Simulation summary

Within LDA on r²SCAN+rVV10 geometries, an isolated slab with 8 metal-atom layers built from bulk P42/nmc Hf0.5Zr0.5O2 in the (112) orientation (indexed on a 3.6 × 3.6 × 5.2 Å cell, Hf and Zr in alternate planes, with 3 × (O added as a peroxide) on each face per 37 Å² cell) (remark: not checked against measurements) is found to have a magnitude of the difference between its faces' vacuum levels of 0.17 eV.